Crystal & Space group & Theory & Result \\
\hline
C9H19O4PSi & P2_1, monoclinic & r²SCAN+rVV10 & 3p orbital population per P atom (occupied states) 1.3; VBM-referenced center of mass of the occupied P 3p partial DOS -5.45 eV; 2p orbital population per O atom (occupied states) 4.7; VBM-referenced center of mass of the occupied O 2p partial DOS -3.39 eV \\
Hf2Ni6Pt & C2/m & r²SCAN & 5d orbital population per Hf atom (occupied states) 3.1; mean energy of the filled hafnium 5d states measured from the Fermi level -2.89 eV; 3d orbital population per Ni atom (occupied states) 8.8; mean energy of the filled nickel 3d states measured from the Fermi level -1.89 eV; 5d orbital population per Pt atom (occupied states) 8.9; mean energy of the filled platinum 5d states measured from the Fermi level -4.65 eV \\
BaNiTiS3 & Cmcm, orthorhombic & r²SCAN & 5p orbital population per Ba atom (occupied states) 6.0; mean energy of the filled barium 5p states measured from the Fermi level -13.68 eV; 3d orbital population per Ni atom (occupied states) 8.8; mean energy of the filled nickel 3d states measured from the Fermi level -1.79 eV; 3d orbital population per Ti atom (occupied states) 2.8; mean energy of the filled titanium 3d states measured from the Fermi level -3.17 eV \\
CsScPuBr6 & P312 & r²SCAN+U & 5p orbital population per Cs atom (occupied states) 6.0; VBM-referenced center of mass of the occupied Cs 5p partial DOS -10.04 eV; 3d orbital population per Sc atom (occupied states) 1.6; 6d orbital population per Pu atom (occupied states) 1.5; 5f orbital population per Pu atom (occupied states) 5.7; VBM-referenced center of mass of the occupied Pu 5f partial DOS -0.97 eV \\
Ca8La & I4/mmm, tetragonal & r²SCAN & 5d orbital population per La atom (occupied states) 3.1; mean energy of the filled lanthanum 5d states measured from the Fermi level -0.68 eV; 4f orbital population per La atom (occupied states) 0.038 \\
Ag2TiTeO6 & R3, rhombohedral & r²SCAN & 4d orbital population per Ag atom (occupied states) 9.9; VBM-referenced center of mass of the occupied Ag 4d partial DOS -1.38 eV; 3d orbital population per Ti atom (occupied states) 1.9; VBM-referenced center of mass of the occupied Ti 3d partial DOS -3.87 eV; 5s orbital population per Te atom (occupied states) 0.7; VBM-referenced center of mass of the occupied Te 5s partial DOS -10.13 eV \\
Pr4O4(AsO4)Br & P4_2/m, tetragonal & r²SCAN & 2p orbital population per O atom (occupied states) 4.9; VBM-referenced center of mass of the occupied O 2p partial DOS -1.62 eV; 4p orbital population per Br atom (occupied states) 5.5; VBM-referenced center of mass of the occupied Br 4p partial DOS -1.33 eV \\
MgAu6Zn5 & Immm & r²SCAN & 5d orbital population per Au atom (occupied states) 9.8; mean energy of the filled gold 5d states measured from the Fermi level -5.15 eV; 3d orbital population per Zn atom (occupied states) 10; mean energy of the filled zinc 3d states measured from the Fermi level -7.91 eV \\
La2RuAu & Amm2, orthorhombic & r²SCAN & 5d orbital population per Au atom (occupied states) 9.5; mean energy of the filled gold 5d states measured from the Fermi level -4.98 eV \\
ScFePH & P4/nmm, tetragonal & r²SCAN & 3d orbital population per Sc atom (occupied states) 1.9; mean energy of the filled scandium 3d states measured from the Fermi level -3.44 eV; 3d orbital population per Fe atom (occupied states) 6.8; mean energy of the filled iron 3d states measured from the Fermi level -3.16 eV; 3p orbital population per P atom (occupied states) 4.0; mean energy of the filled phosphorus 3p states measured from the Fermi level -4.36 eV \\
BaLaRu2Ge2 & P4mm, tetragonal & r²SCAN & 4d orbital population per Ru atom (occupied states) 7.5; mean energy of the filled ruthenium 4d states measured from the Fermi level -2.30 eV; 4s orbital population per Ge atom (occupied states) 1.4; mean energy of the filled germanium 4s states measured from the Fermi level -8.93 eV; 4p orbital population per Ge atom (occupied states) 2.9; mean energy of the filled germanium 4p states measured from the Fermi level -2.96 eV \\
Ba2ScUO6 & Fm-3m & r²SCAN+U & 5f orbital population per U atom (occupied states) 2.6; VBM-referenced center of mass of the occupied U 5f partial DOS -1.67 eV; 2p orbital population per O atom (occupied states) 4.9; VBM-referenced center of mass of the occupied O 2p partial DOS -2.90 eV \\